DFT results

At the r²SCAN + transition-state theory level, interstitial H in amorphous In-Si-Zn oxide (In:Si:Zn = 3:1:2) (145-atom sample no. 2) (remark: a learned potential made the glass; not checked against measurements) shows a proton-to-deuteron diffusion coefficient ratio at 100 °C of 2.2, a proton-to-deuteron diffusion coefficient ratio at 200 °C of 2.0, a proton-to-deuteron diffusion coefficient ratio at 300 °C of 1.8 and a proton-to-deuteron diffusion coefficient ratio at 400 °C of 1.6.